Computed values

gaseous BMe2(hfac), name: (hexafluoroacetylacetonato)dimethylborane / binary-encounter-Bethe (BEB) theory on Hartree-Fock orbitals with an ωB97M-V threshold (remark: not checked against measurements) / electron-impact total ionization cross section (TICS) at 70 eV: 20.6 Å² / electron-impact total ionization cross section (TICS) at 100 eV: 21.6 Å² / electron-impact total ionization cross section (TICS) at 200 eV: 19.0 Å² / electron-impact total ionization cross section (TICS) at 500 eV: 12.2 Å² / electron-impact total ionization cross section (TICS) at 1000 eV: 7.66 Å²
antipolar orthorhombic (Pbca) ZrO2 with In on 6.25% of the cation sites and compensating vacancies on 1.56% of the O sites, clamped to the polar phase's (111) plane at 0% biaxial strain, in its own lowest orientation, one quasi-random Zr30In2O63 cell / HSE06 on r²SCAN+rVV10 geometries (remark: not checked against measurements) / calculated bandgap energy (counting any defect levels): 4.96 eV